Simulation summary

| formula | symmetry | system | theory | remark | total net spin on oxygen atoms [electrons] | total net spin on titanium atoms [electrons] | total net spin on yttrium atoms [electrons] | total net spin on zirconium atoms [electrons] |
|---|---|---|---|---|---|---|---|---|
| monoclinic ZrO2 | P2_1/c | Ti incorporated on the Zr sublattice paired with Y incorporated on the Zr sublattice, q = 0, S = 1/2, approximately C1 symmetry | HSE | a lower, rearranged state exists | 1.05 | -0.02 | 0.00 | -0.03 |